[r2SCAN meta-GGA] Li₂MgO₂ (Ibca, No. 73): shear modulus = 55 GPa, Young's modulus = 138 GPa
[r2SCAN meta-GGA] Pt₄CuBe₂ (I4/mmm, No. 139), (001) slab: work function = 5.4 eV
[HSE06 hybrid DFT] Tl₃VO₄ (P6₃, No. 173): calculated band gap = 3.3 eV
[r²SCAN+rVV10] BaW4N6 (Pmm2): shear modulus = 83 GPa, Young's modulus = 222 GPa
[r2SCAN meta-GGA] MgHf4Nb6Sn4C8 (P2/m), (001) surface: surface energy = 0.7 J/m²
[HSE06 hybrid DFT] BaAgMnAlS₄ (I4̄, No. 82): calculated band gap = 2.6 eV
[r2SCAN meta-GGA] TaPd₂ (I4/mmm, No. 139), (110) slab: work function = 4.8 eV
[r2SCAN meta-GGA] LiHf3N4 (R-3m): bulk modulus = 166 GPa
[r²SCAN+rVV10] La₅Se₄S₄ (I4̄, No. 82), (001) slab: surface energy = 0.6 J/m²
[DFT-LDA] ThPdSn (Pnma, No. 62): volume = 22 Å³ per atom
[r2SCAN meta-GGA] NaMn₄B₄ (P4₂/n, No. 86): largest atomic moment = 2.28 μB, magnetisation = 1.03 T, size of the spin polarisation at Fermi level = 33 %, lead of parallel spins over the best other order = 14 meV per magnetic atom
[r2SCAN meta-GGA] ThZrBe₂Si₂ (P3̄m1, No. 164): magnetic moment = 0.0 μB per atom
[DD-r²SCANH with spin-orbit coupling] Mg3Se2S (Immm): calculated band gap = 3.6 eV
[r2SCAN meta-GGA] Ti₃Cu₄Sn₄ (P4̄2m, No. 111): volume = 19 Å³ per atom
[r2SCAN meta-GGA] Hg3Zn3Se4S2 (I-42d): bulk modulus = 60 GPa
[HSE06 hybrid DFT] Si₂ON₂ (Imm2, No. 44): calculated least direct gap = 6.41 eV
[HSE06 hybrid DFT] Cs(H₂S)(SeH) (Pnma, No. 62): calculated least direct gap = 4.06 eV, calculated band gap with spin-orbit coupling = 3.94 eV, density = 2.80 g/cm³, energy above competing phases = -4 meV/atom
[r2SCAN meta-GGA] Rb₁₆B₈O₂₁ (P1, No. 1), (001) slab (remark: perhaps lowered by a distortion): surface energy = 0.5 J/m²
[r2SCAN meta-GGA] Ta₉Nb₂Pb (P4/nmm, No. 129), spin-restricted: formation energy = 0.0 eV per atom
[r²SCAN+rVV10] Na₇Ga₉S₁₆ (P1, No. 1): calculated band gap = 2.5 eV
[HSE06 hybrid DFT] GaHfSe3 (P63/mmc): calculated band gap = 0.9 eV
[r2SCAN meta-GGA] Sc₃CoSb₂ (Pnma, No. 62), (100) slab: surface energy = 1.1 J/m²
[DFT (PBEsol)] BaSr4Be2TiN6 (P4/nmm): formation energy = -1.0 eV per atom
[r2SCAN meta-GGA] Y₃Th₂Sn₃ (P6₃/mcm, No. 193), (0001) slab: work function = 3.0 eV